DFT results

crystal, space group, system, method, remark, result
4H-ZnS, "P6₃mc, hexagonal", "Re_Zn (site 2 of 2), sublattice concentration 1/16", r2SCAN+D3(BJ)-ATM, -, net magnetic moment of the simulation cell (spin only) 0.943 Bohr magnetons; largest single-site spin moment (m_max) 0.430 Bohr magnetons
HfZnAl₂, "P4/mmm, tetragonal", "In_Zn, sublattice concentration 1/8", WC, -, electronic DOS in a window of about ±0.4 eV centered on the Fermi energy 0.267 states/eV per atom
Sc₂Pt₂Ga(100) slab, "Immm, orthorhombic", 8.5 Å thick, HISS+SOC, -, work function 4.28 eV
Ru₅Rh₂Al₇, "P2/m, monoclinic", -, r2SCAN+rVV10, -, electronic DOS in a window of about ±0.4 eV centered on the Fermi energy 0.566 states/eV per atom
Ti₅MnIr₆(001) slab, "P2/m, monoclinic", 19.8 Å thick, HISS, not the ground state; doubtful: it includes the strain energy of another functional's geometry, γ_surf 2.36 J/m2
Pd₂Au₃In₈(010) slab, "Cmmm, orthorhombic", 13.0 Å thick, N12, -, calculated energy gap 0.00 eV
KGeTe₃(001) slab, "P1̄, triclinic", 6.5 Å thick, PBEsol, -, electron affinity χ 3.47 eV
Ca₉Sn₃O₂, "P3̄m1, trigonal", -, AK13, -, calculated largest gap near EF 0.702 eV; calculated HOMO-LUMO energy gap ΔEHL 0.702 eV
In₂BiO₅(100) slab, "C2/c, monoclinic", 10.3 Å thick, BEEF-vdW, doubtful: it includes the strain energy of another functional's geometry, γ_surf 1.06 J/m2
Sc₂Ni₆Si(001) slab, "C2/m, monoclinic", 10.7 Å thick, PBEsol, -, γ_surf 1.86 J/m2
Ti₅Ge(010) slab, "Cmmm, orthorhombic", 6.4 Å thick, PBEsol, -, γ_surf 2.11 J/m2
TiNb₂Mo, "Fm3̄m, cubic", -, r2SCAN+SOC, -, electronic DOS in a window of about ±0.2 eV centered on the Fermi energy 1.456 states/eV per atom; average vF 4.502 10⁵ m/s
HfN, "P6₃/mmc, hexagonal", "neutral Cᵢ, N-rich case, periodic cell with 36 atoms", HSE06, doubtful: it includes the strain energy of another functional's geometry, defect formation enthalpy ΔHf 4.80 eV
SnSiTe₃, "P3̄1m, trigonal", -, r²SCAN, doubtful: it includes the strain energy of another functional's geometry, formation energy from the elements -0.19 eV atom⁻¹
Y₃Cu₂In₃, "P6̄2m, hexagonal", -, HSE06, doubtful: it includes the strain energy of another functional's geometry, formation energy from the elements -0.49 eV atom⁻¹
tetragonal BaMoO₄(001) slab, -, 9.5 Å thick, r2SCAN+rVV10, -, γ_surf 0.56 J/m2